DFT results

At the r²SCAN level, the metal atom (of those within 4 Å) whose 1s level changes most at an O vacancy (charge +2) in a-InGaZnO₄ (cooling rate 3 K/ps) (remark: such values missed their lab check; a learned potential made the glass; some sites aren't minima in HSE06; some sites include a lasting rearrangement of the glass) shows a site-averaged magnitude of the ⁷¹Ga NMR quadrupolar coupling C_Q (6 such Ga sites) of 36.0 MHz, an absolute ⁷¹Ga C_Q (lowest of 6 sites where that metal is Ga) of 10.5 MHz, a largest magnitude of the ⁷¹Ga quadrupole coupling constant C_Q over 6 sites where the metal is Ga of 65.8 MHz and a site-to-site variation (1σ) in the magnitude of the ⁷¹Ga nuclear quadrupole coupling constant C_Q among 6 gallium sites of 23.5 MHz.